Calculated properties

crystal; theory; remark; thermochemical threshold energy at 0 K [eV]
electron-impact cracking of Se(CF₃)₂ gas to Se(CF₃)⁺ + CF₃ + 2e⁻; CCSD(T)//ωB97X-D3(BJ); not checked against measurements; 12.65
the gas-phase dissociative ionization e⁻ + Nb(SH)5 → Nb(SH)4 + SH⁺ + 2 e⁻; CCSD(T)//ωB97X-D3(BJ); not checked against measurements; 12.42
gas-phase dissociative ionization e⁻ + InCl2(NEtMe) → InCl2⁺ + NEtMe + 2 e⁻; CCSD(T)//ωB97X-D3(BJ); not checked against measurements; 10.61
gas-phase dissociative ionization e⁻ + Ga(NH2)(NHtBu)2 → Ga(NH2)(NHtBu)⁺ + NHtBu + 2 e⁻; PBE0-D3(BJ)//ωB97X-D3(BJ); not checked against measurements; 9.53